First-principles data

F1 Se1 Y1(11-20) in P63/mmc (film thickness 3.9 Å) was studied in HSE, where its computed direct band gap equals 2.394 eV.
Within r²SCAN, In3 Pd2 in C2/m is found to have an average volume per atom of 20.0 Å3/atom.
Within r2SCAN+rVV10, N1 V8(100) in P42/mnm (film thickness 12.9 Å) is found to have a WF of 4.86 eV.
Within GGA-PBEsol, oxygen-site selenium (Se_O) in Ba2 Hf1 Nb1 O6 in I4/mmm (1 of 18 replaced) (remark: doubtful: two programs disagree under PBEsol) is found to have an energy of substitution of 5.55 eV.
Within r²SCAN, Nb substituting for Sc in ScNi9In2 in R-3m (1 in 4) is found to have a unit-cell edge length a of 4.780 Å, a c-axis length of 23.48 Å, an average bond length at the dopant site (20 nearest neighbors) of 2.982 Å and a volume change per atom of -0.573 %.
A neutral francium monovacancy (V_Fr) in Fr1 Li1 Po1 in P4/nmm (24-atom cell, chemical potentials of the pure elements) was studied in PET-MAD-S 1.6 (machine-learned potential), where its ΔEf equals 1.62 eV.
Within r2SCAN+rVV10, Mn substituting for W in scheelite-type BaWO4 in I41/a (1 in 4) is found to have a net spin magnetization integrated over the cell of 1 Bohr magnetons and a largest atomic spin magnetic moment of 0.810 Bohr magnetons.
Within N12, Mg4CdHgZn2Se8 in Pm (remark: doubtful: it includes the strain energy of another functional's geometry) is found to have a mixing enthalpy with respect to R3m Mg2HgZnSe4 and R3m Mg2CdZnSe4 of 0.037 meV atom⁻¹.
ZnSn3Te4 in P4/mmm was studied in HSE, where its computed bandgap energy equals 0.00 eV.
S substituting for Ge in B20 RuGe in P213 (1 in 16) was studied in GGA-PBEsol (remark: doubtful: the moment doesn't fit the electron count, so bands are partly filled on this k-mesh), where its computed energy gap between occupied and unoccupied states equals 0.000 eV.
As1 La2 O2 Sb1 Zn2 in P4mm was studied in GGA-PBEsol, where its heat of formation equals -1.83 eV per atom.
Ca4 Cl4 O1 S3 in C2 was studied in HSE06+D3, where its calculated density equals 2.519 g/cm^3, its average nearest-neighbor distance equals 2.396 Å, its unit-cell edge length a equals 17.17 Å, its cell length b equals 4.865 Å, its c-axis length equals 7.034 Å and its conventional unit-cell parameter β equals 111.6 degrees.
Within GGA-PBEsol, a neutral rhodium interstitial (Rh_i) in Ca1 O6 Rh2 in P-31m (27-atom cell, chemical potentials of the pure elements) (remark: doubtful) is found to have a ΔEf of -1.30 eV.
Within GGA-PBEsol, platinum-site lead (Pb_Pt) (next to 11 Fe and 1 Mn) in Fe8 Mn1 Pt3 in P2/m (1 of 6 replaced) (remark: not the ground state) is found to have a density of states N(E) averaged over approximately EF ± 0.4 eV of 1.222 states/eV per atom, a spin polarization around the Fermi energy of -21.34 %, a net spin magnetization integrated over the cell of 47.82 Bohr magnetons and a largest atomic spin magnetic moment of 3.063 Bohr magnetons.
Strontium-site barium (Ba_Sr) in Ca1 Sn4 Sr2 Zn3 in C222 (1 of 6 replaced) was studied in GGA-PBEsol, where its energy of substitution equals -0.25 eV.
Within r²SCAN, Al1 Cu1 S4 Ti1 in Imma is found to have a density of states N(E) averaged over approximately EF ± 0.4 eV of 0.153 states/eV per atom.
Mo1 O4 Ta1(100) in Cmmm (film thickness 10.4 Å) was studied in BEEF-vdW (remark: doubtful: it includes the strain energy of another functional's geometry), where its surface energy σ equals 0.94 J/m^2.
Within GGA-PBEsol, the (100) surface of TiW2Mn in P4/nmm (8.6 Å film) (remark: doubtful) is found to have a density of states N(E) averaged over approximately EF ± 0.2 eV of 0.922 states/eV per atom.
Within LDA, the (100) surface of BaAgGa3 in I4mm (4.5 Å film) is found to have a WF of 3.32 eV.
Cu4 Pd1 Y5(101) in P4/mmm (film thickness 10.1 Å) was studied in SOGGA, where its WF equals 3.43 eV.
Cu2InFeSe4 in I-42m was studied in GGA-PBEsol, where its magnetic moment equals 0.50 μ_B/atom.
Co7 Nb5 Ta1 in R3m was studied in PBEsol+DMFT, where its largest lasting magnetic moment of any d shell in the paramagnetic regime equals 0.372 Bohr magnetons and its largest instantaneous d-shell moment m_inst equals 1.753 Bohr magnetons.
Lanthanum-site erbium (Er_La) in rhombohedral LaAlO3 in R-3c (1 of 8 replaced) was studied in GGA-PBEsol, where its energy of substitution equals 0.95 eV.
Within LDA, the (11-20) surface of Pt2CuIn4 in R-3m (8.6 Å film) is found to have a WF of 4.44 eV.
Within PBEsol+DMFT, V2CoNi2Si4 in P3m1 is found to have a largest lasting magnetic moment of any d shell in the paramagnetic regime of 0.883 Bohr magnetons and a largest instantaneous d-shell moment m_inst of 2.111 Bohr magnetons.
Within PET-OMAD-S (machine-learned potential), C4 Hf3 W1(010) in C2/m (film thickness 8.0 Å) is found to have a surface energy σ of 3.35 J/m^2.
Within WC, In1 Sb1 Te2(11-20) in R3m (film thickness 10.7 Å) is found to have an electron affinity of 4.03 eV.
A neutral tellurium monovacancy (V_Te) (site 1 of 3) in ordered Hg0.8Zn0.2Se0.4Te0.6 in Imm2 (30-atom cell, chemical potentials of the pure elements) was studied in GGA-PBEsol, where its ΔEf equals 1.86 eV.
ordered Cd0.8Zn0.2Se0.2Te0.8(010) in Cm (film thickness 8.9 Å) was studied in LDA, where its computed bandgap energy equals 1.36 eV.
Within r²SCAN, Fe1 Ga1 Pt3 in C2/c is found to have a magnetic moment of 0.78 μ_B/atom.
Within r2SCAN+D3(BJ)-ATM, a neutral selenium monovacancy (V_Se) (site 6 of 9) in Hf1 Pt4 Se9 Te1 in P3m1 (45-atom simulation cell) is found to have a density of states N(E) averaged over approximately EF ± 0.4 eV of 0.237 states/eV per atom.
Al1 La1 Zn1(001) in C2/m (film thickness 10.9 Å) was studied in HSE (remark: doubtful: it includes the strain energy of another functional's geometry), where its surface energy σ equals 0.82 J/m^2.